| compound | space group | case | functional | result |
|---|---|---|---|---|
| G-phase Al16Ni7Ti6 | - | - | r2SCAN | lattice constant a 11.73 Å |
| WTaSe4 | Pmma, no. 51 | free-standing 2D crystal, number of layers: 2 | HISS | E_vac − EF 5.64 eV |
| KRbBrI | P4/mmm, no. 123 | neutral I vacancy, calculated in a cell of 32 atoms | PBEsol | average outward movement of the atoms coordinating the defect site -0.059 Å; largest displacement of a host atom 0.105 Å |
| Ca2RhPt3 | R-3m | Ir substituting for Pt, 1 in 12 | LDA | DOS near EF (about ±0.4 eV) 0.499 states/eV per atom |
| IrNiCuAl | - | (110) film, about 8 Å thick, with Pt for the outermost Al | PBEsol | DOS near EF (about ±0.2 eV) 1.076 states/eV per atom |
| In2RhS4 | Imma, no. 74 | N substituting for S (next to 3 In and 1 Rh), 1/16 substitution | PBEsol | DOS near EF (about ±0.4 eV) 0.234 states/eV per atom |
| LiAg4Cu | Amm2 | - | AM05 | DOS near EF (about ±0.4 eV) 0.286 states/eV per atom |
| AlYLa14 | P4/mmm, no. 123 | - | rev-vdW-DF2 | DOS near EF (about ±0.4 eV) 1.412 states/eV per atom |